breaking of the Si-O bond in a cluster model of SiO2, SiF3-OSi(OH)3, on reaction with F⁻ in the aqueous phase, 6 further explicit waters, etchant at 1 mol/L, associative path / ωB97M-V/SMD//B3LYP-D4 (remark: this method missed its lab check) / Gibbs energy of the reactant complex relative to the separated reactants (25 °C): -2.7 kJ/mol / Gibbs energy of the first transition state relative to the separated reactants (Si-F forms, 25 °C): -2.4 kJ/mol / Gibbs energy of the first intermediate relative to the separated reactants (adduct, 25 °C): -49.6 kJ/mol / Gibbs energy of the second transition state relative to the separated reactants (Si-O forms, 25 °C): -31.0 kJ/mol / Gibbs energy of the second intermediate relative to the separated reactants (adduct, 25 °C): -52.5 kJ/mol / Gibbs energy of the third intermediate relative to the separated reactants (adduct, 25 °C): -27.3 kJ/mol
InP, Si on the In site paired with O on the P site, charge +2, atom: Si with 1 O at 1.63 Å and 3 P at 2.30 to 2.35 Å, part of the defect / PBEsol ΔSCF on r2SCAN geometries (remark: such values missed their lab check; one k-point can split like atoms by about 0.3 eV; the frozen core may make Si's shifts 10 to 20% too large) / core-level Si 2p binding-energy shift (relative to Si on In's site at charge +1): 0.25 eV
crystalline InGaZnO4 (R3m) containing 4.9×10²⁰ cm⁻³ of substitutional H on 1% of the O positions, crystal with Ga and Zn in separate layers, periodic array of neutral dopants, site beside 1 Ga and 3 Zn, at the undoped r2SCAN lattice, no spin-orbit coupling / TASK on r2SCAN geometries (remark: not checked against measurements) / Fermi level above the conduction band edge (undoped host with as many electrons in rigid bands): 0.714 eV / density of states at the Fermi level (undoped host with as many electrons in rigid bands): 1.2e+21 per eV per cm³
polar orthorhombic (Pca21) HfO2 with Al on 6.25% of the cation sites, Gd on 6.25% of the cation sites and compensating vacancies on 3.12% of the O sites, stress-free, one quasi-random Hf28Al2Gd2O62 cell, uniform polarization reversal with the polar and spacer layers swapping roles / HSE06 on r2SCAN+rVV10 geometries (remark: the polar phase is strongly distorted; 4f levels left out) / calculated band gap (at the transition state): 5.53 eV
beryllium-doped HfO2 in the polar Pca2_1 phase, Be on 3.12% of cation sites with compensating V_O on 1.56% of O sites, (111) film at -2% biaxial strain, one quasi-random Hf31BeO63 cell, uniform polarization reversal with the polar and spacer layers swapping roles / r²SCAN (remark: not checked against measurements) / switching barrier: 49.6 meV per formula unit / energy of the reversed state relative to the start, with the dopants left in place: -4.5 meV per formula unit / spontaneous polarization (half the charge switched along c): 49.7 μC/cm²
amorphous indium magnesium oxide (In:Mg = 5:1 in atomic ratio) with interstitial hydrogen, 145-atom sample no. 1, Fermi level at the conduction band minimum, against ½H2 / HSE06 (remark: a learned potential made the glass; not checked against measurements) / formation energy at the most stable site (charge +1): -1.43 eV / formation energy at the most stable site (charge -1, counting only the hydride at -1): 0.99 eV / formation energy at the most stable site (charge -1, as a hydroxyl beside two trapped electrons): 0.50 eV
amorphous ZrSiO4 network, reaction Si-O + H2 → Si-H + H-O of one molecule with one Si-O bond, at one 1.61 Å bond picked for a low transition state, with the attacked Si bonded to 4 O, and the leaving O to 1 Si and 1 Zr at an angle of 126° to the bond, in the product / r2SCAN+rVV10 (remark: a learned potential made the glass; the attacked bond doesn't fully break) / Bader charge of the attacked Si: 3.15 e / Bader charge of the leaving O: -1.39 e / Bader charge of the molecule's attacking H: -0.68 e / Bader charge of the transferred H: 0.65 e
gaseous Fe(CO)4(PF3), name: tetracarbonyl(trifluorophosphine)iron / ωB97M-V//ωB97X-D3(BJ) (remark: not checked against measurements; the double hybrid and the other functionals disagree) / vertical ionization energy: 8.34 eV / adiabatic ionization energy: 7.39 eV
SiO2/Si(001) interface, Si dangling bond (backed by three Si, a centre of the Pb family) near the interface, 0.9 Å into the Si from interface 1, total charge 0, reaction: Si-F + H2O → Si-OH + HF / r2SCAN+rVV10 (remark: one path at one site in one model; the reactants have a lower arrangement; not checked against measurements) / energy of the initial state relative to the neutral passivated site alone and H2O in the gas: -0.02 eV
a bilayer of ZrSSe (S-Zr-Se from the bottom) on PtSe2 in AbC BaC stacking, sites lettered from the bottom, anions in capitals, strained to a common lattice / HSE06-D3(BJ) on r2SCAN+rVV10 geometries (remark: not checked against measurements) / electrostatic potential step (vacuum above minus below): -11.8 mV
FeSi-type RuSi [No. 198], Ar interstitial, with the pure elements as reservoirs / rev-vdW-DF2 with HSE06 band edges (remark: an unsure finite-size correction; a lower state may be missing; not checked against measurements) / formation energy with Fermi level in mid gap: 12.15 eV / most stable charge with Fermi level in mid gap: 2 e
CH2C(CH2)NCCH2 on the Co/Si-terminated (110) surface of CoSi2 / RPBE//rev-vdW-DF2 (remark: the same calculation in rev-vdW-DF2 missed its lab check) / formation energy (against CH4(g), NH3(g) and H2(g)): 7.12 eV